Ti3Mn2Ga (space group P4/mmm) | DFT (r2SCAN) | reflectance (450 nm) 60 % | reflectance (550 nm) 60 % | reflectance (633 nm) 57 % | reflectance (650 nm) 56 %
D03 Ta3W (space group Fm-3m) | DFT (r2SCAN) | reflectance (450 nm) 47 % | reflectance (550 nm) 45 % | reflectance (633 nm) 47 % | reflectance (650 nm) 48 %
Sr2La4Sb3O2 (space group I4/mmm) | r2SCAN+rVV10 | reflectance (450 nm) 36 % | reflectance (550 nm) 28 % | reflectance (633 nm) 22 % | reflectance (650 nm) 23 %
Sr2NiRhIn4 (space group Amm2) | DFT (r2SCAN) | reflectance (450 nm) 47 % | reflectance (550 nm) 45 % | reflectance (633 nm) 53 % | reflectance (650 nm) 54 %
Ti2Te3Se (space group Pm) | r2SCAN+rVV10 | reflectance (450 nm) 35 % | reflectance (550 nm) 34 % | reflectance (633 nm) 35 % | reflectance (650 nm) 37 %
Ag5ZnAl2 (space group Pbam) | DFT (r2SCAN) | reflectance (450 nm) 69 % | reflectance (550 nm) 70 % | reflectance (633 nm) 71 % | reflectance (650 nm) 70 %
Hf3Pd2Al4 (space group C2/m) | DFT (r2SCAN) | reflectance (450 nm) 45 % | reflectance (550 nm) 49 % | reflectance (633 nm) 51 % | reflectance (650 nm) 52 %
La3BiN (space group P63/mmc) | r2SCAN+rVV10 | reflectance (450 nm) 34 % | reflectance (550 nm) 31 % | reflectance (633 nm) 32 % | reflectance (650 nm) 33 %
Ti2GeSi (space group P21/m) | DFT (r2SCAN) | reflectance (450 nm) 43 % | reflectance (550 nm) 49 % | reflectance (633 nm) 52 % | reflectance (650 nm) 52 %
Ni2IrSi (space group Fmmm) | DFT (r2SCAN) | reflectance (450 nm) 56 % | reflectance (550 nm) 58 % | reflectance (633 nm) 56 % | reflectance (650 nm) 57 %
MnPd6Pt (space group Fm-3m) | DFT (r2SCAN) | reflectance (450 nm) 59 % | reflectance (550 nm) 63 % | reflectance (633 nm) 70 % | reflectance (650 nm) 71 %
Mg4RhAu (space group C2/m) | DFT (r2SCAN) | reflectance (450 nm) 58 % | reflectance (550 nm) 58 % | reflectance (633 nm) 57 % | reflectance (650 nm) 58 %
VAgSb (space group P4/nmm) | DFT (r2SCAN) | reflectance (450 nm) 50 % | reflectance (550 nm) 50 % | reflectance (633 nm) 48 % | reflectance (650 nm) 49 %
Pd3Cu3Zn2 (space group Pmmm) | DFT (r2SCAN) | reflectance (450 nm) 59 % | reflectance (550 nm) 62 % | reflectance (633 nm) 63 % | reflectance (650 nm) 64 %
Eu3PbN (space group Pm-3m) | r2SCAN+rVV10 | reflectance (450 nm) 41 % | reflectance (550 nm) 39 % | reflectance (633 nm) 40 % | reflectance (650 nm) 40 %
SrPdRuO6 (space group P312) | DFT (r2SCAN) | reflectance (450 nm) 25 % | reflectance (550 nm) 25 % | reflectance (633 nm) 30 % | reflectance (650 nm) 31 %